crystal, symmetry, method, remark, effective mass of electrons [m_0]
triclinic C6H12Se2, #2, DFT (r2SCAN), -, 2.82
NaSr2Fe2N3, C2/c, DFT-PBEsol, doubtful: the gap is so narrow that the bands may be inverted, 2.45